Calculated properties

## 4H-SiC (space group P6$_{3}$mc), germanium-vacancy pair (Ge$_{\mathrm{Si}}$–V$_{\mathrm{C}}$), 4H polytype, charge +2, on the C site with 4 Si at 1.89 Å and the Si site with 4 C at 1.89 to 1.90 Å, atom: Ge with 3 C at 1.95 to 1.96 Å, part of the defect
r2SCAN meta-GGA results
remark: the vacancy's electrons may be shared out unevenly
ground-state Bader charge of Ge: 1.04 e

## diamond-cubic Ge (space group Fd-3m), interstitial O next to interstitial O, at the measured lattice, charge 0
r2SCAN meta-GGA results
net atomic charge from Bader analysis for one Ge atom 1.2 Å from the center of the defect: 1.06 e
net atomic charge from Bader analysis for one Ge atom 2.0 Å from the center of the defect: 0.58 e
average Bader charge of 2 Ge atoms 3.1 Å from the defect center (lower-valued of 2 types at that distance): -0.03 e
q$_{Bader}$(Ge) for one atom 3.1 Å from the defect center (higher of 2 distinct values at this distance): 0.55 e
average Bader charge of 2 Ge atoms 3.4 Å from the defect center: 0.01 e
net atomic charge from Bader analysis for one Ge atom 3.7 Å from the center of the defect: 0.08 e

## rutile GeO$_{2}$, oxygen divacancy (V$_{\mathrm{O}}$–V$_{\mathrm{O}}$), charge 0, atom: Ge with 4 O at 1.86 to 1.98 Å, 1.7 Å from the defect
r2SCAN meta-GGA results
remark: the vacancy's electrons may be shared out unevenly
ground-state Bader charge of Ge: 1.55 e
change in Ge Bader charge relative to the perfect crystal: -1.03 e

## TaSi$_{2}$ (space group P6$_{2}$22), vacancy-assisted germanium migration, occupying the Si lattice site, associated with a missing Si atom
r2SCAN meta-GGA results
net Bader charge of the Ge atom in the transition state: -0.54 e
Ge magnetic moment at the saddle point: 0.0 Bohr magnetons
relaxation volume at the saddle point: 2.0 Å3
minimum Ge-Si distance at the transition state: 2.59 Å
minimum Ge-Ta distance at the transition state: 2.62 Å

## baddeleyite (ZrO$_{2}$), germanium-fluorine pair (Ge$_{\mathrm{Zr}}$–F$_{\mathrm{i}}$), charge -1, on the O site with 3 Zr at 2.05 to 2.16 Å, atom: Ge with 5 O at 1.81 to 2.28 Å, part of the defect
r2SCAN meta-GGA results
ground-state Bader charge of Ge: 2.45 e

## zinc-blende Si$_{0.5}$Ge$_{0.5}$, yttrium incorporated on the silicon sublattice (Y$_{\mathrm{Si}}$), an ordered alloy, charge -1, atom: Ge with 3 Si at 2.38 to 2.39 Å and 1 Y at 2.79 Å, 2.8 Å from the defect
r2SCAN meta-GGA results
remark: leaves out electrons in basins with no nucleus
ground-state Bader charge of Ge: -0.59 e
change in Ge Bader charge relative to the perfect crystal: -0.24 e

## Cu (space group Fm-3m), substitutional Ge on the Cu site at the (111) extrinsic stacking fault
r2SCAN meta-GGA results
Bader charge on Ge at the site closest to the fault plane: -0.04 e
nearest-neighbour distance of Ge at the site closest to the fault plane: 2.548 Å
germanium Bader net charge away from the fault (bulk-like site): -0.04 e
distance between Ge and its closest neighboring atom, far from the fault: 2.549 Å
V$_{rel}$ (far from the fault): 3.6 Å3

## Al$_{3}$Sc (space group Pm-3m), germanium incorporated on the scandium sublattice (Ge$_{\mathrm{Sc}}$)
r2SCAN meta-GGA results
Bader charge on Ge: -0.88 e
magnetic moment on the Ge atom: 0.0 Bohr magnetons
trace of the relaxation volume tensor: 1.7 Å3
d$_{min}$(Ge-Al): 2.84 Å

## GaN (space group P6$_{3}$mc), Ga-site Ge at an IDB* on the (10-10) plane, net charge +1 e
r2SCAN meta-GGA results
Bader charge on Ge at the site closest to the fault plane: 2.07 e
nearest-neighbour distance of Ge at the site closest to the fault plane: 1.87 Å
germanium Bader net charge away from the fault (bulk-like site): 2.07 e
distance between Ge and its closest neighboring atom, far from the fault: 1.88 Å

## InP (space group F-43m), Ge on P's site at the intrinsic stacking fault on (111), charge -1
r²SCAN (VASP) results
Bader charge on Ge at the site closest to the fault plane: -0.5 e
minimum Ge–In separation for the site nearest the fault plane: 2.566 Å
distance of the Ge atom from its nominal position when occupying the site nearest the fault plane: 0.01 Å
germanium Bader net charge away from the fault (bulk-like site): -0.5 e
distance from Ge to its nearest In neighbor in the bulk-like region far from the fault: 2.563 Å
distance of the Ge atom from its ideal site in the bulk-like region far from the fault: 0.00 Å

## 0.25 ML O(fcc)/Ir(111)-(2×2), Ge atom (in ClGe; bonded to Cl, and to 3 Ir of the surface) of reacted GeCl4 (split into ClGe (on Ir) and 3 × Cl (on Ir)), surface concentration Γ = 0.98 nm⁻²
r²SCAN on r²SCAN+rVV10 geometries results
remark: other products may be lower
Bader charge on Ge in the ground state: 1.10 e
Bader atomic charge q(Ge) in the core-hole final state, hole charge counted: 0.89 e
increase in the adsorbate's Bader electron population with the core hole (an overestimate of the charge transfer): 1.15

## Pt (space group Fm-3m), Ge_Pt at the (111) intrinsic stacking fault
r2SCAN meta-GGA results
Bader charge on Ge at the site closest to the fault plane: 0.83 e
nearest-neighbour distance of Ge at the site closest to the fault plane: 2.691 Å
germanium Bader net charge away from the fault (bulk-like site): 0.83 e
distance between Ge and its closest neighboring atom, far from the fault: 2.752 Å
V$_{rel}$ (far from the fault): -0.7 Å3

## Si (space group Fd-3m), (111) cleavage through a layer of substitutional Ge on Si sites, 1 Ge per 4 primitive in-plane unit cells (planar density 1.95 × 10¹⁴ cm⁻²), electrically neutral cell, fracture plane between layers 2.36 Å apart, Ge inside the crystal before fracture
r2SCAN meta-GGA results
Bader charge on Ge: -0.42 e
d$_{min}$(Ge-Si): 2.386 Å
length increase ΔL perpendicular to the sheet: 0.02 Å

## Ru (space group Fm-3m), Ge on Ru's site at the intrinsic stacking fault on (111)
r²SCAN (VASP) results
Bader charge on Ge at the site closest to the fault plane: 0.2 e
minimum Ge–Ru separation for the site nearest the fault plane: 2.677 Å
distance of the Ge atom from its nominal position when occupying the site nearest the fault plane: 0.07 Å
germanium Bader net charge away from the fault (bulk-like site): 0.2 e
distance from Ge to its nearest Ru neighbor in the bulk-like region far from the fault: 2.718 Å
distance of the Ge atom from its ideal site in the bulk-like region far from the fault: 0.00 Å